{"formula": "Co2Si2Zr", "sg": "I4/mmm, no. 139", "case": "compare: elements", "xc": "GGA-PBEsol", "band gap in PBEsol [eV]": 0.00}
{"formula": "fluorite-type In2Pt", "case": "compare: mixture", "xc": "GGA-PBEsol", "band gap in PBEsol [eV]": 0.00}
{"formula": "Ta4AlC3", "sg": "P63/mmc", "case": "compare: mixture", "observed": "band gap = 0 eV (β, metallic, no gap)", "xc": "GGA-PBEsol", "band gap in PBEsol [eV]": 0.00}